ordered In0.5Al0.5As (space group P3m1), +1.2% [0001] uniaxial strain by optB88-vdW (remark: doubtful: it includes the strain energy of another functional's geometry) → energy relative to the unstrained cell -2.802 meV/atom
Bi3AsSe6, two-dimensional crystal, +1.2% uniaxial strain along the shortest lattice vector by PBE0@PBE → calculated band gap 1.7 eV